{"compound": "Au5Ag", "space_group": "No. 187", "method": "DFT-r2SCAN", "room-temperature resistivity [uOhm cm]": 3}
{"compound": "CaScTaPt2", "space_group": "No. 119", "method": "DFT-PBEsol", "room-temperature resistivity [uOhm cm]": 30}
{"compound": "Sc3GaO", "space_group": "No. 194", "method": "DFT-PBEsol", "remark": "doubtful", "room-temperature resistivity [uOhm cm]": 120}
{"compound": "HfZrMoPt", "space_group": "No. 99", "method": "DFT-r2SCAN", "room-temperature resistivity [uOhm cm]": 19}
{"compound": "TiMoAgAl", "space_group": "No. 47", "method": "DFT-PBEsol", "room-temperature resistivity [uOhm cm]": 21}
{"compound": "AgAl4Si", "space_group": "No. 141", "method": "DFT-PBEsol", "room-temperature resistivity [uOhm cm]": 22}
{"compound": "MoRhCu4", "space_group": "No. 216", "method": "DFT-PBEsol", "room-temperature resistivity [uOhm cm]": 77}
{"compound": "Cd5Cu", "space_group": "No. 47", "system": "lattice fixed to that of Ag5Cu", "method": "DFT-PBEsol", "room-temperature resistivity [uOhm cm]": 4}
{"compound": "SrCu4In", "space_group": "F-43m", "system": "on the lattice of CaCu4In", "method": "DFT-r2SCAN", "room-temperature resistivity [uOhm cm]": 15}
{"compound": "Ta2Pd", "space_group": "No. 140", "system": "lattice fixed to that of Ta2Ni", "method": "DFT-r2SCAN", "room-temperature resistivity [uOhm cm]": 54}
{"compound": "Rh2Zn4GeSi", "space_group": "No. 187", "method": "DFT-PBEsol", "room-temperature resistivity [uOhm cm]": 19}
{"compound": "BaZn2InSn", "space_group": "No. 119", "system": "lattice fixed to that of BaAu2InSn", "method": "DFT-PBEsol", "room-temperature resistivity [uOhm cm]": 22}
{"compound": "α-Ti", "experiment": "resistivity = 42 μΩ cm (α, hcp, 293 K)", "method": "DFT-PBEsol", "room-temperature resistivity [uOhm cm]": 51}
{"compound": "Zr3PtRh2Zn3", "space_group": "P-62m", "method": "DFT-PBEsol", "room-temperature resistivity [uOhm cm]": 76}
{"compound": "CaYPt4Ga2", "space_group": "No. 187", "method": "DFT-PBEsol", "room-temperature resistivity [uOhm cm]": 22}
{"compound": "ZrAuCu2", "space_group": "Pmm2", "system": "on the lattice of ZrAuAg2", "method": "DFT-r2SCAN", "room-temperature resistivity [uOhm cm]": 43}
{"compound": "CaLaPdZn", "space_group": "F-43m", "method": "DFT-PBEsol", "room-temperature resistivity [uOhm cm]": 31}
{"compound": "SrAg2GeSi", "space_group": "I4mm", "method": "DFT-r2SCAN", "room-temperature resistivity [uOhm cm]": 11}
{"compound": "VIr3", "space_group": "Pm-3m", "method": "DFT-r2SCAN", "room-temperature resistivity [uOhm cm]": 11}
{"compound": "La2NiCuGe2", "space_group": "No. 187", "method": "DFT-r2SCAN", "room-temperature resistivity [uOhm cm]": 36}
{"compound": "MgYCu2", "space_group": "No. 225", "method": "DFT-PBEsol", "remark": "doubtful: two programs disagree under PBEsol", "room-temperature resistivity [uOhm cm]": 26}
{"compound": "WV", "space_group": "No. 227", "method": "DFT-r2SCAN", "room-temperature resistivity [uOhm cm]": 9}
{"compound": "Mo2Al", "space_group": "No. 164", "method": "DFT-PBEsol", "room-temperature resistivity [uOhm cm]": 14}
{"compound": "La2IrNi2", "space_group": "No. 71", "method": "DFT-r2SCAN", "room-temperature resistivity [uOhm cm]": 90}
{"compound": "SrAgCuSi2", "space_group": "No. 119", "method": "DFT-PBEsol", "room-temperature resistivity [uOhm cm]": 11}
{"compound": "Sc2TiN3", "space_group": "No. 71", "system": "lattice fixed to that of Sc2ZrN3", "method": "DFT-PBEsol", "room-temperature resistivity [uOhm cm]": 29}
{"compound": "TaNbW3", "space_group": "No. 107", "method": "DFT-PBEsol", "room-temperature resistivity [uOhm cm]": 4}
{"compound": "CaZrPt2Al", "space_group": "No. 119", "method": "DFT-r2SCAN", "room-temperature resistivity [uOhm cm]": 66}
{"compound": "Hf2TiCN2", "space_group": "Imm2", "method": "DFT-r2SCAN", "room-temperature resistivity [uOhm cm]": 17}
{"compound": "TiMoN2", "space_group": "No. 38", "system": "lattice fixed to that of WMoN2", "method": "DFT-PBEsol", "remark": "doubtful", "room-temperature resistivity [uOhm cm]": 37}
{"compound": "Ru2TiMoSi4", "space_group": "No. 6", "method": "DFT-PBEsol", "remark": "doubtful", "room-temperature resistivity [uOhm cm]": 157}
{"compound": "HfZrMoN3", "space_group": "No. 186", "method": "DFT-PBEsol", "remark": "doubtful", "room-temperature resistivity [uOhm cm]": 135}